{"formula": "Ni₃Pb", "sg": "#221", "xc": "mBEEF", "DOS near EF (about ±0.4 eV) [states/eV per atom]": 0.808}
{"formula": "Mo₃Ta₄W", "sg": "#12", "xc": "r2SCAN meta-GGA", "DOS near EF (about ±0.4 eV) [states/eV per atom]": 0.765, "ΔE relative to the Pmmm configuration [meV per atom]": 0.086}